Relaxed structures from a DFT study of C on Si's site near the interface of SiO2 on 4H-SiC(1-100)

They can include metastable forms and reference structures, such as a clean host or a free molecule. Learned potentials proposed many of the starting structures, and made any amorphous part.

A periodic cell (C161H8O138Si223), relaxed in HSE06:
530
Lattice="12.3112 10.0772 0 -12.3112 10.0772 0 -0.1149 0.7693 25.09" pbc="T T T"
Si -4.681 5.166 0.188
Si 4.534 5.28 0.19
C -4.54 7.072 0.206
C 7.77 7.072 0.21
C -7.698 7.194 0.168
C 4.614 7.193 0.166
H -9.269 10.028 0.189
H 3.042 10.027 0.189
Si -4.682 15.244 0.198
Si 4.531 15.357 0.186
Si 1.485 5.294 0.332
C 1.496 7.183 0.255
Si 1.483 15.37 0.329
C 1.495 17.26 0.252
Si -1.559 5.145 0.368
C -1.563 7.037 0.381
Si -1.559 15.222 0.37
C -1.564 17.114 0.38
Si 3.032 2.785 1.138
C -3.157 4.54 1.14
Si -9.249 7.761 1.143
Si -6.139 7.77 1.065
Si 3.064 7.762 1.142
Si 6.172 7.77 1.066
Si 3.031 12.862 1.134
C -3.156 14.618 1.145
C -6.231 14.654 1.065
C 6.081 14.654 1.058
Si -0.012 2.648 1.173
Si -3.122 2.696 1.241
C -0.007 4.535 1.188
C 3.04 4.678 1.199
Si -3.092 7.755 1.211
Si -0.026 7.759 1.198
Si 9.219 7.755 1.213
C -9.262 9.63 1.212
C -0.072 9.637 1.212
C 3.049 9.63 1.212
C -6.137 9.654 1.177
C -3.114 9.652 1.199
C 6.173 9.654 1.177
C 9.197 9.651 1.199
Si -0.012 12.725 1.175
Si -6.209 12.769 1.154
Si -3.122 12.773 1.244
Si 6.101 12.768 1.151
C -0.006 14.612 1.189
C 3.039 14.755 1.196
Si -0.026 17.836 1.196
C -0.072 19.714 1.211
C 1.534 2.086 2.042
Si -7.713 10.279 2.035
Si 4.598 10.28 2.034
C -7.755 12.178 2.016
C 1.534 12.164 2.042
C 4.555 12.179 2.014
C -1.564 2.079 2.083
Si -10.807 10.27 2.054
Si -4.642 10.266 2.105
Si -1.583 10.262 2.111
Si 1.505 10.271 2.055
Si 7.669 10.266 2.104
Si 10.727 10.262 2.11
C -4.674 12.162 2.082
C -1.563 12.157 2.086
C 7.636 12.162 2.079
Si -6.197 5.216 2.88
Si -3.13 5.211 2.923
Si 6.115 5.217 2.885
C -6.158 7.115 2.862
C 3.058 7.138 2.929
C 6.153 7.116 2.863
Si -3.129 15.288 2.928
C 3.057 17.214 2.929
Si -0.026 5.199 2.958
Si 3.049 5.251 2.96
C -3.101 7.106 2.959
C -0.022 7.1 2.954
Si -0.025 15.277 2.96
Si 3.048 15.328 2.958
C -3.1 17.183 2.961
C -0.022 17.177 2.954
Si -1.568 2.702 3.841
Si 1.516 2.705 3.822
C -4.666 4.593 3.807
C -1.583 4.589 3.822
C 1.514 4.595 3.849
C 4.59 4.599 3.813
Si -4.645 7.734 3.82
Si -1.561 7.73 3.845
Si 1.516 7.746 3.832
Si 7.666 7.734 3.821
Si -7.704 7.751 3.79
Si 4.608 7.751 3.79
C -10.808 9.633 3.831
C -7.712 9.639 3.813
C 1.503 9.634 3.832
C 4.598 9.64 3.814
Si -7.737 12.786 3.805
Si -4.657 12.782 3.839
Si -1.566 12.78 3.844
Si 1.516 12.783 3.824
Si 4.573 12.786 3.804
Si 7.653 12.782 3.836
C -4.665 14.67 3.812
C -1.581 14.667 3.825
C 4.589 14.677 3.811
Si -1.56 17.807 3.846
Si 1.516 17.822 3.832
C -4.64 9.622 3.858
C -1.572 9.619 3.865
C 7.67 9.622 3.857
C 10.738 9.619 3.863
C 1.514 14.672 3.85
Si -0.029 0.182 4.727
C -0.028 2.079 4.711
Si -9.261 10.259 4.704
Si -6.185 10.263 4.715
Si -3.105 10.258 4.742
Si -0.028 10.261 4.73
Si 3.051 10.26 4.705
Si 6.125 10.263 4.715
Si 9.205 10.257 4.74
C -9.265 12.155 4.702
C -6.197 12.156 4.697
C -3.108 12.155 4.723
C -0.026 12.158 4.716
C 3.046 12.156 4.705
C 6.113 12.156 4.695
C 9.201 12.155 4.72
Si -4.654 5.224 5.588
Si -1.577 5.224 5.598
Si 1.506 5.225 5.62
Si 4.589 5.226 5.588
C -7.713 7.122 5.576
C -4.644 7.116 5.595
C -1.566 7.114 5.614
C 1.511 7.119 5.613
C 4.599 7.122 5.576
C 7.667 7.116 5.596
Si -4.653 15.302 5.595
Si -1.574 15.3 5.603
Si 1.505 15.301 5.623
Si 4.588 15.303 5.587
C -1.565 17.19 5.616
C 1.512 17.195 5.614
Si -0.038 2.704 6.481
C -3.11 4.593 6.481
C -0.045 4.593 6.495
C 3.053 4.594 6.494
Si -6.179 7.743 6.476
Si -3.105 7.742 6.494
Si -0.033 7.741 6.503
Si 3.059 7.74 6.484
Si 6.132 7.742 6.478
C -9.265 9.628 6.481
C -6.181 9.631 6.485
C -3.099 9.63 6.509
C -0.03 9.629 6.502
C 3.046 9.628 6.483
C 6.129 9.63 6.486
C 9.211 9.629 6.506
Si -9.27 12.78 6.47
Si -6.188 12.78 6.463
Si -3.102 12.781 6.495
Si -0.035 12.782 6.488
Si 3.042 12.78 6.474
Si 6.121 12.779 6.461
Si 9.206 12.781 6.491
C -6.194 14.667 6.473
C -3.107 14.67 6.486
C -0.044 14.671 6.503
C 3.052 14.671 6.498
C 6.118 14.667 6.466
Si -3.105 17.818 6.494
Si -0.031 17.816 6.506
Si 3.059 17.816 6.485
C -0.032 19.704 6.5
C 1.493 2.075 7.349
C -7.727 12.154 7.325
C 4.586 12.151 7.328
C -1.564 2.086 7.391
Si -10.806 10.259 7.373
Si -7.724 10.259 7.355
Si -4.641 10.262 7.373
Si -1.561 10.265 7.398
Si 1.507 10.26 7.378
Si 4.586 10.256 7.359
Si 7.669 10.262 7.372
Si 10.749 10.264 7.394
C -4.648 12.155 7.352
C -1.562 12.164 7.398
C 1.496 12.154 7.359
C 7.661 12.155 7.351
C -6.171 7.115 8.245
C 6.141 7.113 8.246
Si -6.195 15.3 8.242
Si 6.117 15.299 8.233
Si -3.108 5.227 8.258
Si -0.056 5.224 8.275
Si 3.052 5.221 8.278
C -3.104 7.12 8.269
C -0.043 7.116 8.284
C 3.061 7.114 8.268
Si -3.105 15.303 8.264
Si -0.052 15.299 8.286
Si 3.051 15.296 8.284
C -3.103 17.196 8.268
C -0.039 17.193 8.29
C 3.06 17.191 8.271
Si 1.478 2.694 9.113
C -4.66 4.594 9.092
C 1.488 4.581 9.133
Si -7.693 7.732 9.142
Si 1.51 7.74 9.142
Si 4.62 7.727 9.145
Si 7.673 7.746 9.15
C -7.72 9.617 9.12
C -4.634 9.633 9.144
C 4.593 9.609 9.124
C 7.679 9.631 9.142
Si -7.723 12.783 9.075
Si -4.65 12.784 9.117
Si 1.486 12.766 9.129
Si 4.588 12.773 9.081
Si 7.659 12.783 9.117
C -4.657 14.671 9.095
Si -1.565 2.712 9.177
C -1.591 4.604 9.201
C 4.595 4.592 9.178
Si -4.641 7.747 9.151
Si -1.584 7.747 9.184
C -10.811 9.628 9.153
C -1.556 9.636 9.175
C 1.5 9.624 9.156
C 10.754 9.634 9.171
Si -1.562 12.788 9.186
C -1.588 14.68 9.215
C 1.487 14.659 9.151
C 4.604 14.665 9.166
Si -1.583 17.822 9.183
Si 1.513 17.818 9.153
C -9.27 12.133 9.901
C -6.205 12.145 9.943
C 3.05 12.104 9.914
Si -9.254 10.23 10.007
Si 3.058 10.199 10.024
Si -6.187 10.265 9.989
Si -3.097 10.274 10.043
Si 6.126 10.259 9.989
Si 9.215 10.273 10.039
C 6.107 12.142 9.952
C -3.118 12.157 10.017
C 9.192 12.155 10.011
C -0.02 2.092 10.094
Si -0.024 10.266 10.084
C -0.017 12.17 10.107
Si -0.028 20.344 10.077
Si -4.67 5.234 10.837
Si -4.665 15.311 10.839
Si 1.458 5.234 10.886
C -7.647 7.113 10.927
C -4.637 7.135 10.934
C 1.503 7.116 10.905
C 4.669 7.107 10.927
C 7.679 7.133 10.932
Si 1.479 15.309 10.916
C 1.518 17.202 10.929
Si 4.642 5.221 10.996
Si -1.606 5.256 11.006
C -1.605 7.149 10.993
Si -1.601 15.332 11.024
Si 4.645 15.295 10.975
C -1.603 17.226 10.989
Si -9.301 12.787 11.594
Si 3.033 12.768 11.604
Si 6.062 12.748 11.702
Si -6.251 12.757 11.689
C 3.031 14.658 11.734
C -3.198 4.563 11.771
C 2.993 4.635 11.783
Si 3.095 7.601 11.782
Si -6.142 7.812 11.83
Si -0.027 7.758 11.796
Si 6.175 7.802 11.828
C 3.072 9.508 11.82
C -9.237 9.574 11.788
C -6.184 9.688 11.759
C -3.094 9.695 11.831
C 6.137 9.674 11.753
C 9.22 9.698 11.828
Si -3.108 12.763 11.789
Si 9.204 12.762 11.78
C -6.106 14.623 11.835
C -3.201 14.644 11.79
C 6.202 14.622 11.846
Si -0.033 17.838 11.802
Si 3.11 17.775 11.77
Si -0.022 2.746 11.905
C -0.058 4.637 11.881
Si -3.142 7.82 11.867
C -0.019 9.62 11.879
Si -0.015 12.824 11.922
C -0.05 14.722 11.929
Si -3.139 17.899 11.865
C -0.025 19.702 11.872
C 1.601 2.049 12.643
Si -7.731 10.312 12.648
Si 4.59 10.261 12.649
C 1.615 12.118 12.646
C -7.813 12.203 12.56
C -4.717 12.199 12.619
C 4.51 12.155 12.579
C 7.6 12.2 12.621
C -1.582 2.088 12.7
Si -10.748 10.222 12.673
Si 1.57 10.209 12.689
Si -4.668 10.336 12.659
Si 7.647 10.336 12.655
C -1.58 12.161 12.708
Si -1.55 10.288 12.783
Si 10.759 10.293 12.785
O -3.614 4.939 13.127
O -3.642 15.024 13.141
C 2.937 5.268 13.225
O 3.256 6.638 13.151
O 3.282 16.995 13.218
O -0.006 7.085 13.291
O -0.073 17.18 13.302
Si 2.988 15.406 13.436
Si 0.2 5.486 13.533
O -5.926 7.516 13.458
O 6.39 7.511 13.456
O -3.341 7.568 13.498
Si -5.186 14.515 13.499
Si 7.155 14.521 13.503
O -3.338 17.652 13.496
Si 0.081 15.588 13.613
H -1.643 2.482 13.723
H -1.647 12.548 13.733
O 2.111 2.507 13.929
O 1.743 5.173 13.91
O 2.122 12.594 13.926
O -5.005 12.907 13.856
O 7.314 12.911 13.861
O 3.857 4.583 14.023
Si -8.593 13.001 14.036
H 4.65 9.827 14.059
H -7.69 9.877 14.059
Si 3.761 12.848 14.112
O -10.593 9.697 14.195
O -4.698 9.735 14.175
O 1.723 9.737 14.229
O 7.613 9.739 14.171
O 1.564 15.322 14.179
Si -4.65 8.11 14.326
Si 7.662 8.115 14.32
O 4 14.472 14.307
O -1.476 9.819 14.352
O 10.825 9.838 14.361
O -5.671 5.127 14.836
O -0.7 5.065 14.8
O -5.806 15.15 14.81
O -0.912 15.196 14.824
O -8.03 12.44 15.407
O 4.202 12.161 15.479
Si 1.766 19.076 15.644
O 2.838 7.77 15.708
Si 1.784 9.012 15.666
O 2.795 17.817 15.737
O -4.633 7.841 15.92
O 7.667 7.849 15.912
Si -1.098 9.43 15.883
Si -1.114 19.506 15.89
O 0.259 8.535 15.966
O 0.242 18.61 15.958
O -1.229 3.11 16.444
Si -0.903 4.692 16.357
O -7.228 6.411 16.45
Si -0.919 14.793 16.39
Si 6.123 15.247 16.361
Si -6.163 15.272 16.374
O 5.149 6.463 16.496
O -1.257 13.213 16.47
O -2.331 8.715 16.609
O -2.346 18.783 16.615
O -10.002 10.117 16.697
Si -8.31 7.538 16.814
Si 4.017 7.552 16.815
O 2.304 10.104 16.757
O -0.761 10.732 16.756
O 11.55 10.711 16.787
Si 4.233 12.918 16.908
Si -8.074 13.015 16.909
O 5.523 13.861 16.936
O -2.167 5.448 17.005
O -7.666 9.039 17.039
O 2.978 3.923 17.115
O 4.651 9.049 17.086
O 3.001 13.941 17.106
O -6.791 13.956 17.078
O 0.521 15.024 17.126
O -4.741 15.336 17.075
O 0.472 4.955 17.2
O -4.866 5.29 17.229
Si -3.777 8.365 17.232
Si 8.508 8.373 17.231
O -2.076 15.576 17.177
Si -0.564 2.047 17.463
Si -0.58 12.132 17.462
O 0.983 2.441 17.712
Si -8.689 10.175 17.654
Si 3.616 10.162 17.717
O 0.967 12.518 17.714
O -8.095 11.673 17.816
Si 1.579 14.012 17.841
Si 1.564 3.947 17.868
O 4.214 11.656 17.924
Si -3.477 5.534 17.96
O -4.517 9.634 17.975
O 7.783 9.654 17.963
Si -3.473 15.626 17.986
O 3.26 7.139 18.193
O 3.282 17.222 18.214
O -3.585 7.138 18.308
O -3.662 17.226 18.32
O -1.23 2.149 18.923
O -1.248 12.212 18.921
O -3.397 4.369 19.104
O -9.077 9.65 19.138
O -3.472 14.46 19.129
O 3.22 9.615 19.191
O 1.843 4.327 19.407
O 1.848 14.414 19.379
Si 3.346 8.033 19.544
Si -8.962 8.077 19.538
Si -4.288 10.216 19.506
Si 8.01 10.222 19.499
O -2.719 9.808 19.647
O 9.579 9.808 19.644
O -4.424 11.877 19.78
O 7.887 11.885 19.767
O 4.819 7.771 20.143
O -7.498 7.822 20.16
Si -3.764 13.347 20.303
Si 8.565 13.351 20.284
O -0.602 8.193 20.368
O 2.081 17.783 20.439
O -0.618 18.267 20.363
Si -1.022 2.182 20.527
O 2.09 7.637 20.453
O -5.296 9.337 20.48
O 7.001 9.334 20.465
Si -1.024 12.267 20.522
Si -1.63 9.402 20.765
Si -1.646 19.475 20.762
Si 1.216 4.353 20.893
Si 1.226 14.439 20.868
O 0.198 3.106 21.029
O 0.197 13.201 21.002
O 0.439 15.854 21.034
O -2.403 2.818 21.067
O 0.413 5.759 21.058
Si 0.628 7.368 21.072
Si -6.203 8.096 21.078
Si 6.104 8.083 21.066
O 11.525 10.745 21.057
O -0.78 10.756 21.062
O -2.403 12.908 21.063
Si 0.629 17.464 21.06
O -5.385 6.702 21.249
O 6.934 6.697 21.254
O -4.529 14.276 21.432
O 7.794 14.295 21.396
O 2.438 4.15 21.968
O -2.617 8.993 21.969
O 9.681 8.984 21.966
O 2.438 14.233 21.956
Si -4.51 5.668 22.156
Si -4.514 15.737 22.169
O -3.073 6.447 22.35
O -3.074 16.513 22.361
O -6.819 8.365 22.541
O 5.479 8.363 22.524
O 0.644 7.902 22.583
O 0.643 17.985 22.577
Si -2.929 7.901 23.082
O -9.371 8.983 23.142
O 2.939 8.985 23.144
Si -2.934 17.973 23.084
Si 2.746 4.512 23.514
Si 2.742 14.591 23.505
Si -7.833 8.94 23.633
Si 4.478 8.937 23.627
O -4.987 5.473 23.709
Si 1.41 8.797 23.665
O -11.546 10.305 23.706
O 0.763 10.303 23.707
O -4.995 15.553 23.721
Si 1.411 18.875 23.662
O 4.095 5.421 23.773
O -7.341 10.502 23.763
O 4.973 10.498 23.76
O 4.09 15.501 23.768
O 1.461 5.422 23.927
O -4.301 8.244 23.927
O 8.006 8.24 23.929
O -1.817 10.948 23.919
O 10.495 10.947 23.918
O -4.661 10.98 23.885
O 7.651 10.977 23.884
O 1.457 15.5 23.922
H -1.623 5.5 24.047
H -1.625 15.575 24.05
O -1.657 8.114 24.067
O -1.661 18.191 24.066
Si -0.328 1.037 24.586
O 2.862 3.265 24.584
Si -0.329 11.114 24.587
Si -6.134 11.198 24.577
Si 6.177 11.196 24.576
Si -3.24 11.285 24.627
Si 9.072 11.284 24.625
O 2.859 13.345 24.578
O -0.091 2.653 24.786
O -0.091 12.73 24.787
O -6.347 12.805 24.767
O 5.964 12.802 24.764
O -3.228 12.905 24.835
O 9.082 12.903 24.832
